First-principles data

With HSE06, we obtain for PbSe (P-3m1) a theoretical occupied-unoccupied gap of 0.175 eV.

Calculations on Be at the B position in In2AlBSb4 (Pmm2) (1-in-4 replacement) with LDA yield a theoretical occupied-unoccupied gap of 0.000 eV.

Calculations on a neutral La-site vacancy (site 2 of 2) in La5GaTe8 (I-4) (28-atom host supercell) with PBEsol yield a theoretical occupied-unoccupied gap of 0.000 eV.

Calculations on a neutral As-site vacancy (site 1 of 3) in GaAl6P4As3 (R3m) (42-atom host supercell) with r2SCAN yield a theoretical occupied-unoccupied gap of 0.000 eV.

With DD-RSH-CAM, we obtain for the neutral F self-interstitial in Na3GaF6 (R-3) (30-atom host supercell) a theoretical occupied-unoccupied gap of 9.899 eV, a total spin magnetic moment of the cell of 1 μB and a largest atomic spin magnetic moment of 0.846 μB.

With B1WC, we obtain for Ru at the Ge position in GeS2 (P42/nmc) (1-in-8 replacement) (remark: doubtful: the moment doesn't fit the electron count, so bands are partly filled on this k-mesh) a theoretical occupied-unoccupied gap of 0.000 eV, a total spin magnetic moment of the cell of 1 μB and a largest atomic spin magnetic moment of 0.515 μB.

With HSE06, we obtain for In substituting for Ti in Ti3Al (P63/mmc) (1 in 18) a theoretical occupied-unoccupied gap of 0.000 eV.

Calculations on Ga3AlAs2Sb2 (P1) with HSE06 yield a theoretical occupied-unoccupied gap of 0.092 eV.

With r2SCAN, we obtain for In5AlN5As (P3m1) a theoretical occupied-unoccupied gap of 0.000 eV.

With r2SCAN+D3(BJ), we obtain for Se at the As position (next to 2 Al and 2 Ga) in Ga5Al3As2Sb6 (Pm) (1-in-4 replacement) a theoretical occupied-unoccupied gap of 0.000 eV.

Calculations on Ti2SnPtS8 (P3m1) with LDA yield a theoretical occupied-unoccupied gap of 0.110 eV.

Calculations on In3Ga4PAs6 (P1) with PBEsol yield a theoretical occupied-unoccupied gap of 0.064 eV.

Calculations on Ti substituting for Sc in MgScZrIr (F-43m) (25% Ti) with LDA yield a theoretical occupied-unoccupied gap of 0.000 eV.

Calculations on Bi at the Pt position in half-Heusler TiPtGe (F-43m) (25% Bi-doped) with PBEsol yield a theoretical occupied-unoccupied gap of 0.000 eV.

Calculations on Hg substituting for Tl in KTlTe5 (Cm) (1 in 4) with HSE06 yield a theoretical occupied-unoccupied gap of 0.000 eV.

Calculations on In substituting for Cd in Fr2CdTe2 (Ibam) (1 in 6) with r2SCAN50 yield a theoretical occupied-unoccupied gap of 2.315 eV, a total spin magnetic moment of the cell of 1 μB and a largest atomic spin magnetic moment of 0.220 μB.

Calculations on O at the F position (site 2 of 2) in LiVF6 (C2/m) (16.7% O-doped) with HSE06 yield a theoretical occupied-unoccupied gap of 2.834 eV, a total spin magnetic moment of the cell of 1 μB and a largest atomic spin magnetic moment of 0.894 μB.

With DD-RSH-CAM, we obtain for Te at the I position (site 1 of 4) in TlAlI4 (P21/c) (1-in-16 replacement) a theoretical occupied-unoccupied gap of 2.635 eV, a total spin magnetic moment of the cell of 1 μB and a largest atomic spin magnetic moment of 0.581 μB.

With HSE06, we obtain for a neutral Sn vacancy in CdSnAs2 (P-4m2) (32-atom cell) a theoretical occupied-unoccupied gap of 0.000 eV.

Calculations on N substituting for C (site 4 of 4) in Ta7NbC4 (P3m1) (1 in 16) with HSE06 yield a theoretical occupied-unoccupied gap of 0.000 eV.

With HSE06, we obtain for kesterite-type Cu2ZnGeTe4 a theoretical occupied-unoccupied gap of 0.695 eV.

Calculations on a neutral P-site vacancy (site 4 of 4) in In2GaBP4 (Pm) (32-atom host supercell) with r2SCAN (remark: doubtful: the moment doesn't fit the electron count, so bands are partly filled on this k-mesh) yield a theoretical occupied-unoccupied gap of 0.000 eV.

With HSE06, we obtain for Cs2Ga3 (Fmmm) a theoretical occupied-unoccupied gap of 0.169 eV.

Calculations on a neutral As vacancy (site 3 of 4) in GaAl5As4Sb2 (P3m1) (48-atom cell) with HSE06 yield a theoretical occupied-unoccupied gap of 0.000 eV.

Calculations on Sb at the Ge position (site 9 of 9) in Sn7Ge9 (P1) (1-in-18 replacement) with r2SCAN yield a theoretical occupied-unoccupied gap of 0.000 eV.

With HSEsol, we obtain for a neutral H interstitial in Mo3VS6Se2 (P-6m2) (36-atom cell) a theoretical occupied-unoccupied gap of 0.000 eV.

Calculations on Ga substituting for Si (site 5 of 5) in CaSi2O5 (P-1) (1 in 8) with DD-r2SCANH yield a theoretical occupied-unoccupied gap of 4.098 eV, a total spin magnetic moment of the cell of 1 μB and a largest atomic spin magnetic moment of 0.700 μB.

Calculations on a neutral Sb vacancy (site 4 of 7) in InGa5AlSb7 (Cm) (28-atom cell) with r2SCAN yield a theoretical occupied-unoccupied gap of 0.000 eV.

Calculations on Ti at the Cu position in stannite-type Cu2CdSnSe4 (1-in-10 replacement) with r2SCAN (remark: doubtful: the moment doesn't fit the electron count, so bands are partly filled on this k-mesh) yield a theoretical occupied-unoccupied gap of 0.000 eV.

Calculations on Ga substituting for Al in MnFe2Al (I4/mmm) (1 in 8) with r2SCAN (remark: doubtful: the moment doesn't fit the electron count, so bands are partly filled on this k-mesh) yield a theoretical occupied-unoccupied gap of 0.000 eV.

Calculations on a neutral Ga vacancy (next to 4 P) in Ga2Al2NP3 (P1) (32-atom cell) with WC yield a theoretical occupied-unoccupied gap of 0.000 eV.

With r2SCAN+D4, we obtain for Ba12Sr3P2Te13 (Fmm2) (closely spaced dopants) (remark: doubtful) a theoretical occupied-unoccupied gap of 0.000 eV.